Calculated properties

compound, symmetry, system, theory, electronic DOS in a window of about ±0.4 eV centered on the Fermi energy [states/eV per atom]
CoNi2Sn4, No. 166, "Al substituting for Ni (Al_Ni), Al doping level: 25%", HISS, 0.340